According to r²SCAN shifted to the HSE06 gap, orthorhombic distrontium stannate (Sr2SnO4) (No. 55) has a direct absorption onset at α = 1 μm⁻¹ of 4.27 eV, a calculated onset energy in excess of the band gap Eg of 0.13 eV, a direct absorption onset at α = 10 μm⁻¹ of 5.22 eV, an α_dir(589 nm) of 0.00 per μm and an ideal solar cell efficiency η (thickness L = 0.5 μm, direct absorption) of 0.0 %. At the r²SCAN+rVV10 shifted to the HSE06 gap level, monoclinic InCmCl6 (No. 5) shows a direct absorption onset at α = 1 μm⁻¹ of 4.87 eV, a calculated onset energy in excess of the band gap Eg of 0.24 eV, a direct absorption onset at α = 10 μm⁻¹ of 5.33 eV, an α_dir(589 nm) of 0.00 per μm and an ideal solar cell efficiency η (thickness L = 0.5 μm, direct absorption) of 0.0 %. According to r²SCAN shifted to the HSE06 gap, Li5BSe4 (Pmmn) has a direct absorption onset at α = 1 μm⁻¹ of 4.01 eV, a calculated onset energy in excess of the band gap Eg of 0.41 eV, a direct absorption onset at α = 10 μm⁻¹ of 4.34 eV, an α_dir(589 nm) of 0.00 per μm and an ideal solar cell efficiency η (thickness L = 0.5 μm, direct absorption) of 0.0 %. According to r²SCAN shifted to the HSE06 gap, rhombohedral Bi2O6TlY (No. 146) has a direct absorption onset at α = 1 μm⁻¹ of 3.81 eV, a calculated onset energy in excess of the band gap Eg of 0.18 eV, a direct absorption onset at α = 10 μm⁻¹ of 3.82 eV, an α_dir(589 nm) of 0.00 per μm and an ideal solar cell efficiency η (thickness L = 0.5 μm, direct absorption) of 0.2 %. According to r²SCAN+rVV10 shifted to the HSE06 gap, C4H9CaCl2N3O11 (P-1) has a direct absorption onset at α = 1 μm⁻¹ of 4.95 eV, a calculated onset energy in excess of the band gap Eg of 0.02 eV, a direct absorption onset at α = 10 μm⁻¹ of 4.95 eV, an α_dir(589 nm) of 0.00 per μm and an ideal solar cell efficiency η (thickness L = 0.5 μm, direct absorption) of 0.0 %. According to r²SCAN+rVV10 shifted to the HSE06 gap, orthorhombic Ba5SSe4 (No. 71) has a direct absorption onset at α = 1 μm⁻¹ of 3.03 eV, a calculated onset energy in excess of the band gap Eg of 0.19 eV, a direct absorption onset at α = 10 μm⁻¹ of 3.30 eV, an α_dir(589 nm) of 0.00 per μm and an ideal solar cell efficiency η (thickness L = 0.5 μm, direct absorption) of 4.1 %. At the r²SCAN shifted to the HSE06 gap level, tetragonal BaO6Sc2Sr2 (No. 139) shows a direct absorption onset at α = 1 μm⁻¹ of 4.07 eV, a calculated onset energy in excess of the band gap Eg of 0.71 eV, a direct absorption onset at α = 10 μm⁻¹ of 5.56 eV, an α_dir(589 nm) of 0.00 per μm and an ideal solar cell efficiency η (thickness L = 0.5 μm, direct absorption) of 0.1 %. At the r²SCAN shifted to the HSE06 gap level, monoclinic B2Li3O6Y (No. 14) shows a direct absorption onset at α = 1 μm⁻¹ of 7.63 eV, a calculated onset energy in excess of the band gap Eg of 0.65 eV, a direct absorption onset at α = 10 μm⁻¹ of 8.18 eV, an α_dir(589 nm) of 0.00 per μm and an ideal solar cell efficiency η (thickness L = 0.5 μm, direct absorption) of 0.0 %. According to r²SCAN shifted to the HSE06 gap, monoclinic DyHoK2O4 (No. 10) (remark: 4f levels left out) has a direct absorption onset at α = 1 μm⁻¹ of 5.77 eV, a calculated onset energy in excess of the band gap Eg of 0.22 eV, a direct absorption onset at α = 10 μm⁻¹ of 5.90 eV, an α_dir(589 nm) of 0.00 per μm and an ideal solar cell efficiency η (thickness L = 0.5 μm, direct absorption) of 0.0 %. At the r²SCAN+rVV10 shifted to the HSE06 gap level, C14H13PS (P21) shows a direct absorption onset at α = 1 μm⁻¹ of 4.24 eV, a calculated onset energy in excess of the band gap Eg of 0.03 eV, a direct absorption onset at α = 10 μm⁻¹ of 4.51 eV, an α_dir(589 nm) of 0.00 per μm and an ideal solar cell efficiency η (thickness L = 0.5 μm, direct absorption) of 0.0 %. At the r²SCAN+rVV10 shifted to the HSE06 gap level, triclinic C30H24O4P2 (No. 2) shows a direct absorption onset at α = 1 μm⁻¹ of 4.86 eV, a calculated onset energy in excess of the band gap Eg of 0.05 eV, a direct absorption onset at α = 10 μm⁻¹ of 5.10 eV, an α_dir(589 nm) of 0.00 per μm and an ideal solar cell efficiency η (thickness L = 0.5 μm, direct absorption) of 0.0 %. According to r²SCAN shifted to the HSE06 gap, monoclinic IrO6Sr2Ta (No. 12) has a direct absorption onset at α = 1 μm⁻¹ of 3.56 eV, a calculated onset energy in excess of the band gap Eg of 0.44 eV, a direct absorption onset at α = 10 μm⁻¹ of 4.35 eV, an α_dir(589 nm) of 0.00 per μm and an ideal solar cell efficiency η (thickness L = 0.5 μm, direct absorption) of 1.2 %. According to r²SCAN shifted to the HSE06 gap, monoclinic potassium lutetium double phosphate (K3Lu(PO4)2) (No. 11) has a direct absorption onset at α = 1 μm⁻¹ of 7.79 eV, a calculated onset energy in excess of the band gap Eg of 0.92 eV, a direct absorption onset at α = 10 μm⁻¹ of 8.20 eV, an α_dir(589 nm) of 0.00 per μm and an ideal solar cell efficiency η (thickness L = 0.5 μm, direct absorption) of 0.0 %. At the r²SCAN shifted to the HSE06 gap level, tetragonal CsInO2 (No. 122) shows a direct absorption onset at α = 1 μm⁻¹ of 3.42 eV, a calculated onset energy in excess of the band gap Eg of 0.04 eV, a direct absorption onset at α = 10 μm⁻¹ of 4.03 eV, an α_dir(589 nm) of 0.00 per μm and an ideal solar cell efficiency η (thickness L = 0.5 μm, direct absorption) of 1.6 %. At the r²SCAN shifted to the HSE06 gap level, SrZrTeO6 (P312) shows a direct absorption onset at α = 1 μm⁻¹ of 5.14 eV, a calculated onset energy in excess of the band gap Eg of 0.60 eV, a direct absorption onset at α = 10 μm⁻¹ of 5.69 eV, an α_dir(589 nm) of 0.00 per μm and an ideal solar cell efficiency η (thickness L = 0.5 μm, direct absorption) of 0.0 %. At the r²SCAN shifted to the HSE06 gap level, orthorhombic Mg7N6Si (No. 72) shows a direct absorption onset at α = 1 μm⁻¹ of 3.05 eV, a calculated onset energy in excess of the band gap Eg of 0.25 eV, a direct absorption onset at α = 10 μm⁻¹ of 4.19 eV, an α_dir(589 nm) of 0.00 per μm and an ideal solar cell efficiency η (thickness L = 0.5 μm, direct absorption) of 3.8 %. According to r²SCAN shifted to the HSE06 gap, monoclinic Ca2O6RuY (No. 7) has a direct absorption onset at α = 1 μm⁻¹ of 2.95 eV, a calculated onset energy in excess of the band gap Eg of 0.06 eV, a direct absorption onset at α = 10 μm⁻¹ of 3.15 eV, an α_dir(589 nm) of 0.00 per μm and an ideal solar cell efficiency η (thickness L = 0.5 μm, direct absorption) of 4.9 %. At the r²SCAN+U shifted to the HSE06 gap level, orthorhombic H2LiO8P2V (No. 18) shows a direct absorption onset at α = 1 μm⁻¹ of 3.33 eV, a calculated onset energy in excess of the band gap Eg of 0.24 eV, a direct absorption onset at α = 10 μm⁻¹ of 5.21 eV, an α_dir(589 nm) of 0.00 per μm and an ideal solar cell efficiency η (thickness L = 0.5 μm, direct absorption) of 1.9 %. At the r²SCAN shifted to the HSE06 gap level, SnNb2O6 (R3) shows a direct absorption onset at α = 1 μm⁻¹ of 3.27 eV, a calculated onset energy in excess of the band gap Eg of 0.04 eV, a direct absorption onset at α = 10 μm⁻¹ of 4.07 eV, an α_dir(589 nm) of 0.00 per μm and an ideal solar cell efficiency η (thickness L = 0.5 μm, direct absorption) of 1.5 %. At the r²SCAN shifted to the HSE06 gap level, clinoenstatite-type magnesium metagermanate shows a direct absorption onset at α = 1 μm⁻¹ of 4.82 eV, a calculated onset energy in excess of the band gap Eg of 0.23 eV, a direct absorption onset at α = 10 μm⁻¹ of 5.91 eV, an α_dir(589 nm) of 0.00 per μm and an ideal solar cell efficiency η (thickness L = 0.5 μm, direct absorption) of 0.0 %. According to r²SCAN+rVV10 shifted to the HSE06 gap, orthorhombic diphosphorus trisulfide (P2S3) (No. 31) has a direct absorption onset at α = 1 μm⁻¹ of 3.30 eV, a calculated onset energy in excess of the band gap Eg of 0.11 eV, a direct absorption onset at α = 10 μm⁻¹ of 3.63 eV, an α_dir(589 nm) of 0.00 per μm and an ideal solar cell efficiency η (thickness L = 0.5 μm, direct absorption) of 2.2 %. According to r²SCAN shifted to the HSE06 gap, monoclinic GaKO7P2 (No. 14) has a direct absorption onset at α = 1 μm⁻¹ of 7.67 eV, a calculated onset energy in excess of the band gap Eg of 0.98 eV, a direct absorption onset at α = 10 μm⁻¹ of 8.46 eV, an α_dir(589 nm) of 0.00 per μm and an ideal solar cell efficiency η (thickness L = 0.5 μm, direct absorption) of 0.0 %. According to r²SCAN+rVV10 shifted to the HSE06 gap, monoclinic Br6HoSb (No. 5) (remark: 4f levels left out) has a direct absorption onset at α = 1 μm⁻¹ of 3.85 eV, a calculated onset energy in excess of the band gap Eg of 0.08 eV, a direct absorption onset at α = 10 μm⁻¹ of 3.94 eV, an α_dir(589 nm) of 0.00 per μm and an ideal solar cell efficiency η (thickness L = 0.5 μm, direct absorption) of 0.2 %. According to r²SCAN shifted to the HSE06 gap, LiScSi2O6 (C2/c) has a direct absorption onset at α = 1 μm⁻¹ of 7.21 eV, a calculated onset energy in excess of the band gap Eg of 0.13 eV, a direct absorption onset at α = 10 μm⁻¹ of 7.39 eV, an α_dir(589 nm) of 0.00 per μm and an ideal solar cell efficiency η (thickness L = 0.5 μm, direct absorption) of 0.0 %. According to r²SCAN shifted to the HSE06 gap, rhombohedral FHKRb (No. 160) has a direct absorption onset at α = 1 μm⁻¹ of 5.31 eV, a calculated onset energy in excess of the band gap Eg of 0.79 eV, a direct absorption onset at α = 10 μm⁻¹ of 5.50 eV, an α_dir(589 nm) of 0.00 per μm and an ideal solar cell efficiency η (thickness L = 0.5 μm, direct absorption) of 0.0 %. According to r²SCAN+U shifted to the HSE06 gap, Sr6InCr(BO3)6 (R-3) has a direct absorption onset at α = 1 μm⁻¹ of 6.02 eV, a calculated onset energy in excess of the band gap Eg of 0.58 eV, a direct absorption onset at α = 10 μm⁻¹ of 6.08 eV, an α_dir(589 nm) of 0.00 per μm and an ideal solar cell efficiency η (thickness L = 0.5 μm, direct absorption) of 0.0 %. According to r²SCAN+rVV10 shifted to the HSE06 gap, triclinic C14H21NO4 (No. 2) has a direct absorption onset at α = 1 μm⁻¹ of 3.63 eV, a calculated onset energy in excess of the band gap Eg of 0.05 eV, a direct absorption onset at α = 10 μm⁻¹ of 3.66 eV, an α_dir(589 nm) of 0.00 per μm and an ideal solar cell efficiency η (thickness L = 0.5 μm, direct absorption) of 0.7 %. At the r²SCAN shifted to the HSE06 gap level, monoclinic Ag2Mo3O12Se (No. 14) shows a direct absorption onset at α = 1 μm⁻¹ of 2.89 eV, a calculated onset energy in excess of the band gap Eg of 0.14 eV, a direct absorption onset at α = 10 μm⁻¹ of 3.03 eV, an α_dir(589 nm) of 0.00 per μm and an ideal solar cell efficiency η (thickness L = 0.5 μm, direct absorption) of 5.9 %. According to r²SCAN shifted to the HSE06 gap, KNp(AsO4)2 (C2/m) has a direct absorption onset at α = 1 μm⁻¹ of 2.98 eV, a calculated onset energy in excess of the band gap Eg of 0.03 eV, a direct absorption onset at α = 10 μm⁻¹ of 3.25 eV, an α_dir(589 nm) of 0.00 per μm and an ideal solar cell efficiency η (thickness L = 0.5 μm, direct absorption) of 4.3 %. At the r²SCAN+rVV10 shifted to the HSE06 gap level, triclinic C13H11CuN3O2S (No. 2) shows a direct absorption onset at α = 1 μm⁻¹ of 3.71 eV, a calculated onset energy in excess of the band gap Eg of 0.32 eV, a direct absorption onset at α = 10 μm⁻¹ of 4.36 eV, an α_dir(589 nm) of 0.00 per μm and an ideal solar cell efficiency η (thickness L = 0.5 μm, direct absorption) of 0.6 %. According to r²SCAN+U+rVV10 shifted to the HSE06 gap, trigonal Cl6Cs2LiV (No. 164) has a direct absorption onset at α = 1 μm⁻¹ of 4.09 eV, a calculated onset energy in excess of the band gap Eg of 0.95 eV, a direct absorption onset at α = 10 μm⁻¹ of 4.34 eV, an α_dir(589 nm) of 0.00 per μm and an ideal solar cell efficiency η (thickness L = 0.5 μm, direct absorption) of 0.3 %. At the r²SCAN+rVV10 shifted to the HSE06 gap level, orthorhombic Cs2O2Sn (No. 19) shows a direct absorption onset at α = 1 μm⁻¹ of 2.88 eV, a calculated onset energy in excess of the band gap Eg of 0.01 eV, a direct absorption onset at α = 10 μm⁻¹ of 3.17 eV, an α_dir(589 nm) of 0.00 per μm and an ideal solar cell efficiency η (thickness L = 0.5 μm, direct absorption) of 6.0 %.